Simulation summary

BaLiSeF in P4/nmm / GGA-PBEsol / bulk modulus: 45 GPa
KGaBr6 in #1 / r²SCAN / calculated smallest direct gap: 2.496 eV